Simulation summary

## Cu4NbZn (F-43m)
DFT-HSE06 results
compression modulus: 143 GPa

## Ni6SnTa (P4/mmm)
DFT-r2SCAN results
unit cell dimension a: 3.665 Å
unit cell dimension c: 7.313 Å
density ρ: 11.02 g cm⁻³
⟨dNN⟩: 2.555 Å
shortest Sn–X distance (X in the first shell): 2.592 Å
longest center-to-vertex distance in the Sn coordination polyhedron: 2.636 Å

## Rb2PdCl3Br (Amm2)
DFT-r2SCAN results
formation energy: -1.59 eV atom⁻¹

## L21 AlPd2Zr
DFT-PBEsol results
lowest ω_opt(Γ) (< 0 if imaginary): 69.93 1/cm

## strontium aluminum niobate (Fm-3m)
HLE17 results
median energy of optical transitions: 8.894 eV

## CoFe2Sn3 (Cmmm)
PBEsol+SOC results
calculated bandgap energy: 0.00 eV

## Cs2NaSe4Ta (I-42m)
MACE-MPA-0+D3(BJ) (machine-learned potential) results
V/N: 33.9 Å³/atom

## BrCs2F5KMo (I4mm), under biaxial strain of -3% in the (001) plane
DFT-PBEsol results
lowest ω_opt(Γ) (< 0 if imaginary): 54.64 1/cm